Computed values

compound  system  method  remark  initial-state In 1s core-level binding energy shift relative to the In average in the defect-free film [eV]  initial-state contribution to the In 1s binding energy shift, referenced to the same atom with no defect present [eV]
amorphous InGaZnO4 of low density (5.53 g/cm³)  In atom (bonded to 5 O; to 6 O without the defect; 2.67 Å from the defect) at an O vacancy (charge +2; the missing O was bonded to 2 In, 1 Ga and 1 Zn; nearest metals Ga at 2.0 Å, Zn at 2.0 Å, In at 2.2 Å, In at 2.7 Å and In at 2.8 Å)  r2SCAN meta-GGA  not checked against measurements; a learned potential made the glass; without the cell's charged background, about 0.2 eV higher per unit of positive charge; with the core hole its sign may differ  0.14  0.30